Simulation summary

Task: estimate the r2SCAN meta-GGA result for an O atom (bonded to 1 In and 2 Ga; 3.42 Å from the defect) at an O vacancy (charge 0; the missing O was bonded to 1 In, 1 Ga and 2 Zn; nearest metals Ga at 1.5 Å, Zn at 1.8 Å, In at 2.3 Å, Zn at 2.6 Å and Ga at 3.4 Å) in amorphous InGaZnO4 (cooled at 270 K/ps) (remark: such values missed their lab check; a learned potential made the glass; the structure isn't a minimum in HSE06; includes a lasting rearrangement of the glass).
Answer: oxygen-17 quadrupolar coupling C_Q 5.08 MHz and EFG tensor asymmetry 0.78